At the HSE06 hybrid DFT level, HgTiO3 (mercury titanate) in R-3 shows a highest zone-centre vibration of the computed cell of 681.6 cm⁻¹. According to GGA-PBEsol, GaAlBSb3 in Imm2 has a highest zone-centre vibration of the computed cell of 497.7 cm⁻¹. At the PET-OMat-S (machine-learned potential) level, YFe2Si2 in Fmmm shows a highest zone-centre vibration of the computed cell of 417.5 cm⁻¹. According to PET-OMat-S (machine-learned potential), PbSn3Se3S in Amm2 has a highest zone-centre vibration of the computed cell of 174.0 cm⁻¹. According to HSE06 hybrid DFT, Ba2La2NaAgS6 in Amm2 has a highest zone-centre vibration of the computed cell of 307.7 cm⁻¹. At the MACE-MPA-0 (machine-learned potential) level, VSiGe in P3_212 shows a highest zone-centre vibration of the computed cell of 339.5 cm⁻¹ and an energy of mixing from VGe2 and VSi2 in the P6222 structure of 27.52 meV/atom. According to GGA-PBEsol, Mg3ZnCd2Cl6 in C2/m (remark: doubtful: it relaxed to a cell whose proportions differ from the given one's by over 8%) has a highest zone-centre vibration of the computed cell of 374.8 cm⁻¹ and an energy of mixing from MgCdCl2 and MgZnCl2 in the R-3m structure of -0.361 meV/atom. At the GGA-PBEsol level, cubic zirconia in Fm-3m shows a highest zone-centre vibration of the computed cell of 677.6 cm⁻¹. At the r2SCAN meta-GGA level, CsLi2LaI6 in R3 shows a highest zone-centre vibration of the computed cell of 197.5 cm⁻¹. According to GGA-PBEsol, CsKLiInCl6 in P3m1 (remark: doubtful: two programs disagree under PBEsol) has a highest zone-centre vibration of the computed cell of 339.3 cm⁻¹. At the r²SCAN+D3(BJ)-ATM level, LiLuSiCO6 in R3 shows a highest zone-centre vibration of the computed cell of 1387 cm⁻¹. At the r2SCAN meta-GGA level, ordered Sr2Sb0.25As0.75 in Amm2 shows a highest zone-centre vibration of the computed cell of 168.0 cm⁻¹ and an energy of mixing from Sr2Sb and Sr2As in the I4/mmm structure of 9.026 meV/atom.